At the r²SCAN level, C (space group Fd-3m) (relaxed [111] tensile loading at a fixed hydrostatic pressure of 4 GPa, with the pressurized crystal as the stress and strain reference) shows a deformation enthalpy at 1% elongation of 2.1 meV per atom, a deformation enthalpy at 2.5% elongation of 12.9 meV per atom, a deformation enthalpy at 5% elongation of 48.8 meV per atom, a deformation enthalpy at 7.5% elongation of 103.0 meV per atom, a deformation enthalpy at 10% elongation of 170.7 meV per atom and a deformation enthalpy at 12.5% elongation of 246.4 meV per atom. According to r²SCAN, Ta (space group Im-3m) (shear plane (112), shear direction [-1-11], isotropic tension held at 2 GPa, remaining stresses relaxed, with the hydrostatically expanded crystal as the stress and strain reference) (remark: past the first instability in r2SCAN) has a strain enthalpy at 17.5% shear strain of 77.8 meV per atom, a strain enthalpy at 19% shear strain of 88.0 meV per atom, a strain enthalpy at 21% shear strain of 101.9 meV per atom and a strain enthalpy at 24.5% shear strain of 125.0 meV per atom.